Calculated properties

Formula; Symmetry; Functional; ε″ (interband, 0.5 eV); ε″ (interband, 0.75 eV); ε″ (interband, 1 eV); ε″ (interband, 1.25 eV); ε″ (interband, 1.5 eV); ε″ (interband, 2 eV)
Nb4Ba3O12; Im-3m; r2SCAN; 5.6; 1.5; 0.44; 0.18; 0.09; 0.03